Simulation summary

DFT-r2SCAN predicts that a periodically ordered alloy containing 1 C_Ga per 8 Ga lattice sites in GaAs (gallium monoarsenide) (F-43m, #216) (charge-neutral Ga₇CAs₈ cell with F-43m symmetry, under [111] uniaxial tensile stress, remaining stresses zero) (remark: run without spin, though a magnetic state lies lower at the highest stress) has a ΔV/V_0 at 10.6% tensile strain of 6.6 % and a ΔV/V_0 at 11.2% tensile strain of 7.4 %.

HSE06 on r2SCAN+rVV10 geometries predicts that monoclinic Hf₀.₅Zr₀.₅O₂, space group P21/c, with Ge substituted on 9.38% of the cation sublattice (fully relaxed Zr₁₅Hf₁₄Ge₃O₆₄ supercell, one special quasi-random structure) (remark: not checked against measurements) has an energy difference from the polar Pca2_1 phase, E − E(Pca2_1) of -55.2 meV per formula unit.

r2SCAN-D4//ωB97X-D3(BJ) gives gaseous BHEt (name: ethylhydridoboron) (remark: not checked against measurements) an IP_vert of 8.03 eV.

RPBE//rev-vdW-DF2 predicts that SiF4 adsorbed on Si-terminated NbSi2(10-12) (remark: the same calculation in rev-vdW-DF2 missed its lab check) has an adsorption energy, with more negative values meaning stronger binding of 0.08 eV and a ΔE_f (vs. HF(g), SiH₄(g), H₂(g)) of -4.55 eV.

DFT-HSE06 predicts that a nitrogen vacancy adjacent to hydrogen in an interstitial position in zinc-blende boron nitride (minimum-energy configuration at every charge state) (remark: it may have changed its form; not checked against measurements) has a strain-induced change in formation energy of the defect in charge state 0, most favourable orientation, (001) biaxial strain of -2% of -444 meV.

DFT-r2SCAN predicts that a gallium vacancy adjacent to hydrogen in an interstitial position in InGaZnO₄ (indium gallium zinc oxide) (P2/m, #10) (cation-ordered structure, total magnetic moment 0 μB for q = 0 and 1 μB for q = -1, metastable configuration at q = 0) (remark: one charge is never the lowest (negative U); a lower electronic state was found) has a ΔQ in the one-dimensional configuration coordinate diagram (0/-1) of 0.86 amu^½ Å and a largest atom displacement on changing charge state, 0/-1 of 0.04 Å.

HSE06 on r2SCAN geometries gives an O atom (bonded to 2 In, 1 Ga and 1 Zn at 1.88 to 2.25 Å) in amorphous In-Ga-Zn oxide (In:Ga:Zn = 2:2:1) (defect-free, quenched sample 2) (remark: such values missed their lab check; a learned potential made the glass) a nuclear quadrupole coupling constant C_Q of ¹⁷O of 1.59 MHz.

PW6B95-D3(BJ)//ωB97X-D3(BJ) gives the gas-phase oxidative addition Rh(C2H4)2(acac) + H2 → RhH2(C2H4)2(acac) (acac: acetylacetonate) (remark: the same calculation in ωB97M-V missed its lab check on transition metals' reaction enthalpies) a 298 K reaction enthalpy of 43.7 kJ mol⁻¹.

B2GP-PLYP-D3(BJ)//ωB97X-D3(BJ) gives the formation of the ZrCl(OH)⁺/OH⁻ ion pair in electron collisions with free ZrCl(OH)₂ molecules (remark: not checked against measurements) a minimum energy thermochemically required for the reaction at 0 K of 10.68 eV.

r2SCAN on HSE06 geometries predicts that fluorine in an interstitial position adjacent to oxygen in an interstitial position in Si (elemental silicon) (charge 0, spin 1/2, about Cs symmetry, nucleus: Si with 4 Si at 2.31 to 2.36 Å, 2.31 Å from the atom with the most spin, mean of 2 alike) (remark: this charge is never the stable one) has a N↑ − N↓ in the atom's Voronoi cell of 0.023 electrons.

DFT-r2SCAN gives La,Nb-codoped polar orthorhombic HfO₂ (Pca2₁) with 6.25% La and 6.25% Nb on the cation sites (film orientation (001), -2% biaxial strain, Hf₂₈La₂Nb₂O₆₄ simulation cell, one quasi-random structure) (remark: not checked against measurements) a tr(ε^S)/3 (static, relative) of 22.5, an out-of-plane static dielectric constant at fixed strain of 23.9, a one third of the trace of the optical dielectric tensor of 4.84, a static dielectric constant for E ∥ a (long axis), clamped cell of 19.8, a static dielectric constant along b at fixed strain of 23.9 and a static dielectric constant parallel to the polarization axis c at constant strain of 23.9.

transition-state theory on r2SCAN+rVV10 (no better than guessing on published processes) gives the initial uptake of TiCl4 with no inhibitor on TiN(111) bearing a full monolayer of O on the next N sites, one third of them capped with H, vs. amorphous TiO₂ at 4.1 OH/nm² (partial pressure of the precursor: 10 Pa) (remark: this method missed its lab check on sticking probabilities; first steps on ideal surfaces, not a film's selectivity; one patch of a glass that a learned potential made; this approach missed its lab check on selectivity; uptake on TiO2 may be too high) a log₁₀ of the uptake selectivity ratio, oxidized TiN over TiO₂, at 150 °C of -0.2, a log₁₀ of the uptake selectivity ratio, oxidized TiN over TiO₂, at 250 °C of -0.7 and a log₁₀ of the uptake selectivity ratio, oxidized TiN over TiO₂, at 350 °C of -1.1.

ωB97X-D3(BJ) predicts that the gas-phase abstraction Pt(CH3)2(cod) + CH3 → Pt(cyclo[CH2CH2CHCHCH2CHCHCH])(CH3)2 + CH4 (cod: 1,5-cyclooctadiene) has a q_Hirshfeld(Pt) in product 1 of 0.35 e, a length of the newly formed C–H bond in the second product of 1.10 Å, a C–H Mayer bond order in the second product (new bond) of 1.00 and a charge on the carbon centre in the second product by Hirshfeld partitioning of -0.17 e.

harmonic transition-state theory on rev-vdW-DF2 gives the surface reaction Rh(acac)3(ads) → Rh(acac)2(ads) + acac(ads) on Rh(111) at an initial Si coverage of 10.2 nm⁻² (1.57 nm² cell, acac: acetylacetonate) (remark: this method missed its lab check on clean surfaces' barriers; the saddle is mainly another motion than the bond's breaking; may be too fast, as any rise to the separated fragments isn't counted) a log₁₀ of the forward rate constant k_f (s⁻¹) at 200 °C of 8.8, a log₁₀ of the forward rate constant k_f (s⁻¹) at 300 °C of 9.6, a log₁₀ of the forward rate constant k_f (s⁻¹) at 400 °C of 10.2 and a log10 of the reactive sticking coefficient at 300 °C of 0.0.

transition-state theory with Eckart tunneling on PBE0-D3(BJ)//ωB97X-D3(BJ) predicts that the gas-phase oxidative addition Rh(C2H4)2(acac) + SiH4 → RhH(C2H4)2(SiH3)(acac) (acac: acetylacetonate) (remark: the same calculation in ωB97M-V missed its lab check on rates; may be far slower at low pressure) has a log10 of the high-pressure-limit rate constant (cm³ molecule⁻¹ s⁻¹) at 100 °C of -16.9, a log10 of the high-pressure-limit rate constant (cm³ molecule⁻¹ s⁻¹) at 200 °C of -16.2, a log10 of the high-pressure-limit rate constant (cm³ molecule⁻¹ s⁻¹) at 300 °C of -15.7 and a log10 of the high-pressure-limit rate constant (cm³ molecule⁻¹ s⁻¹) at 400 °C of -15.3.

RPBE//rev-vdW-DF2 gives decomposition of surface-bound SiHI to SiH* and I* on Ru/Si-terminated CsCl-type RuSi (110) (remark: not checked against measurements) a reaction energy for separately adsorbed reactants and products of -0.02 eV.

optB88-vdW//rev-vdW-DF2 gives the (211) surface plane of MoSi₂ (moly disilicide) (I4/mmm, #139) (outer planes as cut: Si/Mo/Si/Si at depths of 0.0/0.5/0.9/1.4 Å, axes: 3.2 × 3.2 × 7.9 Å) (remark: not checked against measurements) an E_surf of 2.31 J/m^2.

DFT-r2SCAN gives crystalline SiGe (F-43m) containing 6.25 Sb_Ge impurities per hundred Ge sites (1.5×10²¹ cm⁻³) (periodically doped ordered alloy, neutral impurities, r2SCAN cell parameters from before doping, excluding SOC) (remark: not checked against measurements) an impurity scattering potential for electrons (rms matrix element times cell volume) at q = 1.13 Å⁻¹ and 0.07 eV from the conduction band edge of 54 eV Å³.

DFT-r2SCAN predicts that an aluminum substitutional on carbon in Ta₂C (ditantalum carbide) (P-3m1, #164) has a Bader charge on Al of 0.71 e, an atomic magnetic moment of aluminum of 0.0 μB, an Ω_rel of 12.5 Å^3 and a closest Al-Ta contact of 2.39 Å.

DFT (LDA) gives HfO₂:Gd,Si (antipolar Pbca, Gd = 6.25% of cations, Si = 3.12% of cations, compensating V_O = 1.56% of O sites) (fully relaxed Hf₂₉Gd₂SiO₆₃ supercell, one special quasi-random structure) (remark: not checked against measurements) a shortest pseudocubic lattice parameter of 4.971 Å, an intermediate axis length of the pseudocubic unit cell of 5.023 Å and a length of the longest pseudocubic cell edge of 5.176 Å.

r2SCAN molecular dynamics gives the Si primary knock-on atom (PKA) in SiO₂ (silicon(IV) oxide) (α-quartz form, 0 K, 180-atom system, knock-on in the [-0.76 1 -0.24 0.7] direction of an atom with 4 bonded O neighbours, aimed 9° away from one, initial line of flight missing the O site 1.6 Å ahead by 0.2 Å) a greatest distance of the primary recoil atom from its original site for an initial kinetic energy of 29.7 eV of 1.07 Å.

DFT-PBEsol gives Nb₃Se₄ (P6₃/m, #176) (r2SCAN-optimized geometry) a Fermi velocity averaged over the Fermi surface of 2.36 ×10⁵ m/s.

ωB97M-V//ωB97X-D3(BJ) gives the gas-phase dissociative ionization e⁻ + ZnH(tBu) → Zn(tBu) + H⁺ + 2 e⁻ (remark: not checked against measurements) a minimum energy thermochemically required for the reaction at 0 K of 16.67 eV.

PBEsol (partly with r2SCAN force constants) + T-matrix and Boltzmann transport predicts that a magnesium substitutional on zinc in ZnO (zinc monoxide) (electrically neutral, 1x10^20 defects/cc) (remark: the same calculation in r2SCAN missed its lab check) has a phonon thermal conductivity normal to the c-axis at 300 K of 40.8 W m⁻¹ K⁻¹ and a lattice thermal conductivity along the c axis at 300 K of 44.6 W m⁻¹ K⁻¹.